InGaZnO$_{4}$ in P2/m, $\mathrm{Mn_{Ga}}$ center, Ga and Zn ordered in rows, charge +2, spin 1, about Cs symmetry, nucleus: In with 6 O at 2.15 to 2.34 Å, 3.61 Å from the atom with the most spin by DD-PBE0 on HSE06 geometries (remark: the isotropic part lacks core polarization) => isotropic ¹¹⁵In hyperfine coupling a 4.55 MHz, axial ¹¹⁵In hyperfine coupling b (A∥ = a + 2b) 1.38 MHz